[r²SCAN with HSE06 band edges] GaAl3P4 (P-43m), Ni-on-Al substitution, an ordered alloy, in the growth that favours it most, with chemical potentials relative to the elements of -0.66 eV for Ni and -1.19 eV for Al (remark: an unsure finite-size correction; not checked against measurements): E_form at the VBM (q = -3) = 7.90 eV